Calculated properties

Q: What does DFT-LDA give for a (111) film of Cs2MnBr6 (about 12 Å thick (on the ordered crystal's own axes), with Tl for the outermost Cs)?
A: The electron affinity is 5.8 eV.

Q: What does WC give for AlInAsSb(11-20) (space group P3m1, trigonal) (slab thickness = 4.3 Å)?
A: The electron affinity is 3.6 eV.

Q: What does HSEsol give for a neutral Ti vacancy in a sheet of ZrTi2SnSe8 (24-atom cell)?
A: The electron affinity is 5.4 eV.

Task: estimate the HSE result for NiBaF₄(010) (space group Cmc2₁, orthorhombic) (slab thickness = 21.6 Å).
Answer: electron affinity 2.8 eV

Task: estimate the r²SCAN+D4+SOC result for In₃P₂As(100) (space group Pmn2₁, orthorhombic) (slab thickness = 4.2 Å).
Answer: electron affinity 3.5 eV

Task: estimate the r²SCAN result for AlGaBaTe₄(100) (space group P4/nbm, tetragonal) (slab thickness = 12.6 Å).
Answer: electron affinity 3.9 eV

Task: estimate the HSE result for a (10-10) surface slab of Zn₂Cd₃MgS₆ (~12 Å thick ({11-20} of the parent hexagonal lattice), outermost S replaced by Te).
Answer: electron affinity 3.4 eV

Task: estimate the r²SCAN+D4 result for hexagonal LaBr₃(0001) (slab thickness = 6.7 Å).
Answer: electron affinity 3.6 eV

Q: What does HISS give for a 2D sheet of ZrS₂Br₂?
A: The electron affinity is 4.3 eV.

Task: estimate the HSE result for VTa₂O₆(100) (space group P4₂/mnm, tetragonal) (slab thickness = 7.1 Å) (remark: not the ground state).
Answer: electron affinity 3.9 eV

Task: estimate the HSEsol result for ZnInScSe₃(010) (space group P2₁/m, monoclinic) (slab thickness = 5.8 Å).
Answer: electron affinity 3.4 eV

Task: estimate the HSE result for the (11-20) surface of Na3LaCl6 (space group R-3) (7.0 Å film).
Answer: electron affinity 1.7 eV

Task: estimate the BLYP result for the (110) surface of K3CrH6 (space group Fm-3m) (5.9 Å film).
Answer: electron affinity 0.5 eV

Q: What does GGA-PBEsol give for TiSr₂O₃F₂(100) (space group P4/nmm, tetragonal) (slab thickness = 9.4 Å)?
A: The electron affinity is 2.8 eV.

Q: What does HISS give for ordered Cd₀.₅Zn₀.₅S(010) (space group Pmc2₁, orthorhombic) (slab thickness = 6.9 Å)?
A: The electron affinity is 3.4 eV.

Q: What does r²SCAN+D3(BJ)-ATM give for Ag₂NaAsO₄(100) (space group I-42m, tetragonal) (slab thickness = 4.9 Å)?
A: The electron affinity is 3.5 eV.

Q: What does r²SCAN give for BeP₂(001) (space group P4₁2₁2, tetragonal) (slab thickness = 17.0 Å)?
A: The electron affinity is 4.0 eV.

Q: What does WC give for a (100) surface slab of CdPb₄Te₅ (≈8-Å-thick layer, film plane {322} in the underlying cubic frame, outermost Te exchanged for S)?
A: The electron affinity is 4.1 eV.

Q: What does HISS+SOC give for GaIn₄P₄As(100) (space group I-4m2, tetragonal) (slab thickness = 6.2 Å)?
A: The electron affinity is 4.6 eV.

Q: What does DFT-LDA give for TlNa₂PO₄(100) (space group I-42m, tetragonal) (slab thickness = 14.1 Å)?
A: The electron affinity is 3.7 eV.

Task: estimate the DFT-LDA result for V₂SrO₆(110) (space group C2/m, monoclinic) (slab thickness = 10.0 Å) (remark: doubtful: this method may have relaxed the cell to another structure than the given one).
Answer: electron affinity 4.4 eV

Task: estimate the BLYP result for a neutral tungsten antisite on the molybdenum site (site 1 of 2) in a sheet of ordered W₀.₆Mo₀.₄S₂ (periodic cell with 30 atoms).
Answer: electron affinity 3.7 eV

Q: What does MS0 give for the (101) surface of Sr2Sb2Te (space group I4/mmm) (8.3 Å film)?
A: The electron affinity is 2.5 eV.

Q: What does HSE06+D3(BJ) give for a 2D sheet of SbSe (space group C2/m, monoclinic) (1-layer) (remark: doubtful)?
A: The electron affinity is 4.5 eV.